DFT results

Task: estimate the DFT-LDA result for VS$_2$ (vanadium(IV) sulfide) in R$\bar{3}$m, no. 166.
Answer: total magnetic moment per atom 0.00 Bohr magnetons per atom